Calculated properties

Formula  Symmetry  Functional  Result
Ta2Au9Ni  P4/mmm  LDA  density of states within about 0.4 eV of the Fermi level 1.118 states/eV per atom
nickel selenide (NiSe)  Cmcm, No. 63  PBEsol  density of states within about 0.4 eV of the Fermi level 0.680 states/eV per atom; shear modulus (Hill average) 29.91 GPa; Young's modulus (Hill average) 83.68 GPa; Poisson's ratio (Hill average) 0.399; longitudinal speed of sound in a polycrystal 4.788 km/s; transverse speed of sound in a polycrystal 1.964 km/s